Ta atom at the Σ3 twist boundary on the (110) plane of bcc Mo, solute on the most highly compressed Mo site, 0.84 nm² of boundary per solute atom by r²SCAN (remark: this method missed its lab check) -> segregation energy relative to a substitutional site in bulk Mo (negative = favorable segregation) 0.09 eV